DFT results

We ran RPBE//rev-vdW-DF2 on the reaction HCOOH* + I* → HCOO* + HI* on the Mo(110) surface and found that its activation barrier from the separately adsorbed reactants is 1.39 eV.
We ran r2SCAN-D4//ωB97X-D3(BJ) on the gas-phase dissociation RuHCl2 → RuCl2 + H (remark: not checked against measurements) and found that its bond dissociation energy at 0 K is 2.45 eV.
When InGaZnO4 (R3m) with W on 11.1% of the Ga sites (1.4×10²¹ cm⁻³) (crystal with Ga and Zn in separate layers, periodic array of neutral dopants, at the undoped r2SCAN lattice, site symmetry m, no spin-orbit coupling) is calculated with TASK on r2SCAN geometries (remark: not checked against measurements; another form is close in energy, and other methods may prefer it), the shift of the valence band edge on doping (aligned at the host's cores) is -0.066 eV, the spectral weight kept by the valence band edge is 95 %, the share of the valence band edge on W is 0.5 %, the spin splitting of the valence band edge (minority minus majority) is 0.020 eV, the shift of the conduction band edge on doping (aligned at the host's cores) is -0.023 eV and the spectral weight kept by the conduction band edge is 98 %.
We ran HSE06 on r2SCAN+rVV10 geometries on rutile TiO2 ((001) film at -0.5% biaxial strain, space group P42/mnm) (remark: not checked against measurements) and found that its calculated band gap is 3.41 eV.
When the reaction Ni(tmeda)* → Ni* + tmeda* on Al/Ni-terminated NiAl(110) (tmeda: tetramethylethylenediamine) is calculated with RPBE//rev-vdW-DF2 (remark: DFT didn't follow the whole path), the activation barrier from the adsorbed reactant is 1.12 eV.
We ran B2GP-PLYP-D3(BJ)//ωB97X-D3(BJ) on gaseous MnCp2 (name: bis(cyclopentadienyl)manganese) (remark: not checked against measurements) and found that its anion vertical detachment energy is 1.32 eV.
When the recoil ejection of SiF from the surface of bare p(2×2) buckled-dimer (100) surface of silicon modified by adding 1.7 fluorine atoms per square nanometer (whole SiF group kicked along the outward surface normal, 3 Si–Si bonds to the surface, group's Si atom 1.51 Å below the topmost atom, 1.18 nm² cell, 0 K) is calculated with HSE06 on r2SCAN geometries (remark: the same calculation in r2SCAN missed its lab check on differences between elements' cohesive energies), the frozen-atom removal energy (to take neutral SiF far away with every atom frozen) is 6.19 eV.
When the reaction Sc(Me-amd)* → Sc* + Me-amd* on Sc/Si-terminated ScSi(010) (axes c < a < b) (Me-amd: N,N'-dimethylacetamidinate) is calculated with optB88-vdW//rev-vdW-DF2 (remark: the same calculation in rev-vdW-DF2 missed its lab check; the program warned about an electronic state), the activation barrier from the adsorbed reactant is 1.35 eV.
We ran scalar-relativistic CCSD(T) on a pair of neutral V and I atoms in vacuum (lowest-energy state found, zero impact parameter, as a function of c.m. collision energy) (remark: not checked against measurements) and found that its distance of closest approach (at 1000 eV) is 0.616 Å and its distance of closest approach (at 3000 eV) is 0.4336 Å.
When the gas-phase dissociative electron attachment e⁻ + SiH2(tBu) → SiH2⁻ + tBu is calculated with ωB97M-V//ωB97X-D3(BJ) (remark: not checked against measurements), the thermochemical threshold energy at 0 K is 1.25 eV.
When the aqueous reaction H2O + GeH(OH)2(GeH3) → GeH4 + GeH(OH)3 (undissociated molecules at 1 mol/L in pure water, no explicit solvent) is calculated with LC-ωPBE-D3(BJ)/SMD//B3LYP-D4 (remark: checked against only a few measurements), the Gibbs energy of reaction at 25 °C is -18.1 kJ/mol.
We ran r2SCAN+rVV10 on a full inhibitor layer of benzaldehyde (bound by benzaldehyde + H* → C7H7O*) on a-SiO2 with a surface OH coverage of 4.1 per nm² (3.4 molecules per nm² in a 1.45 nm² surface cell) (remark: one patch of a glass that a learned potential made; the slab has a lower form; this layer may not form) and found that its highest occupied level of the slab (relative to vacuum) is -5.74 eV and its lowest unoccupied level of the slab (relative to vacuum) is -1.31 eV.
When pyrrole adsorbed on bare Rh(111) (molecular adsorption, coverage 1.01 nm⁻²) is calculated with vdW-DF2, the shortest bond from adsorbate C to surface Rh is 2.21 Å.
When the reaction O-H* + Hf(NEtMe)4 → O-Hf(NEtMe)3* + HNEtMe (Hf(NEtMe)4 = tetrakis(ethylmethylamido)hafnium) at a full inhibitor layer of acetylacetone (enol) (bound by Hacac + OH* → C5H7O2* + H2O; 3.3 per nm²) on a-HfO2 with a surface OH coverage of 6.7 per nm² (10 Pa gas pressure, 1.19 nm² cell) is calculated with transition-state theory on ωB97M-V//r2SCAN+rVV10 (remark: not checked against measurements; a surface atom is drawn up, over an unknown barrier; an unconfirmed saddle; crowded by its periodic images; one patch of a glass that a learned potential made; with estimated vibrations), the Arrhenius activation energy of the reaction from the adsorbed state (250 °C) is 1.86 eV and the log10 of the rate constant of the reaction from the adsorbed state in s⁻¹ (250 °C) is -8.6.
We ran rev-vdW-DF2 on MoO(ads) on β-Mo2N(001) (Mo/N-term.) and found that its shortest bond from adsorbate Mo to surface Mo is 2.59 Å, its shortest bond from adsorbate O to surface Mo is 2.02 Å and its Mo-O bond length within the adsorbate is 1.83 Å.
We ran r2SCAN meta-GGA on an In atom (with a share of the trapped electrons; neighbours O at 2.19, 2.19, 2.20 and 2.37 Å; nearest metal In at 2.85 Å; 2.05 Å from the defect) at an O vacancy (charge 0; the missing O was bonded to 4 In; nearest metals In at 1.9 Å, In at 2.0 Å, In at 2.6 Å, In at 2.6 Å and In at 3.6 Å) in a-InGaZnO (In:Ga:Zn = 3:1:1) (remark: such values missed their lab check, which had only other elements; a learned potential made the glass) and found that its quadrupole coupling C_Q of ¹¹⁵In is -267 MHz and its field-gradient asymmetry η is 0.59.
When TiOsGe [Ima2] (at the r2SCAN equilibrium geometry, lattice constants ordered c < a < b) is calculated with r2SCAN with spin–orbit coupling + Boltzmann transport with a constant mean free path (remark: the same calculation in r2SCAN missed its lab check; the mean Hall coefficient's sign depends on the scattering that is assumed; so anisotropic that a polycrystal's value can lie far from the mean), the apparent carrier density from the size of the mean Hall coefficient at 295 K is 3.83 ×10²² cm⁻³ and the Hall mobility at 295 K per nm of mean free path is 0.330 cm²/(V s).
We ran rev-vdW-DF2 on adsorbed Si3H8 + adsorbed Br → adsorbed SiH3SiH2SiH2 + adsorbed HBr on Si-terminated C54-TiSi2(111) and found that its Si-H distance in the transition state (breaking bond) is 1.83 Å, its H-Br distance in the transition state (forming bond) is 1.72 Å, its magnitude of the transition state's imaginary frequency (rigid slab) is 564 cm-1, its net Bader charge on the adsorbate in the transition state is -0.56 e and its zero-point correction to the forward barrier is -0.07 eV.
When the gas-phase dissociation InH3(OH2) → InH3 + H2O is calculated with B2GP-PLYP-D3(BJ)//ωB97X-D3(BJ) (remark: not checked against measurements), the bond dissociation energy at 0 K is 0.42 eV.
When p-toluidine adsorbed on clean Cu(111) surface (10 Pa gas pressure, 0.88 nm² cell) is calculated with transition-state theory on r2SCAN+rVV10, the log10 of the equilibrium fractional coverage by the intact molecule, ignoring reactions (250 °C) is -1.7.
When the Al interstitial (Al_i) in GeAsSe [Pnna] is calculated with r2SCAN+rVV10 (remark: this charge state isn't settled), the Bader charge of the Al atom (defect charge +3) is 2.20 e, the Bader charge of the Al atom (defect charge +1) is 1.90 e, the Bader charge of the Al atom (defect charge -1) is 2.01 e and the Bader charge of the Al atom (defect charge -3) is 1.58 e.
When a substitutional F atom (F_C) in cubic diamond (carbon) (ground-state configuration in each charge state) is calculated with DD-r2SCAN, the lowest principal value of the elastic dipole (positive if it expands the crystal) (charge +1, Fermi level at the valence band top) is 14.1 eV, the middle principal value of the elastic dipole (positive if it expands the crystal) (charge +1, Fermi level at the valence band top) is 17.7 eV and the highest principal value of the elastic dipole (positive if it expands the crystal) (charge +1, Fermi level at the valence band top) is 22.8 eV.
We ran RPBE on a substitutional Fe atom (Fe_Ir) in iridium (remark: the same calculation in PBEsol missed its lab check) and found that its isotropic principal value of the elastic dipole (positive if it expands the crystal) is -4.0 eV.
When the reaction Si2H6(g) + H* → Si2H5* + H2(g) (exchange with a surface group; the molecule's Si atom gives one of its own H atoms to the leaving group, and takes the surface's) at a surface Ge atom next to Si on H-covered Si(001)-2×1 (2.36 nm² cell) is calculated with r2SCAN+rVV10 (remark: not checked against measurements), the adsorption energy before reaction (negative if bound) is -0.34 eV, the reaction energy (from the separated reactants to the separated products) is -0.44 eV, the reaction energy (from the separated reactants to the adsorbed products, before desorption) is -0.48 eV and the desorption energy of the gaseous product is 0.05 eV.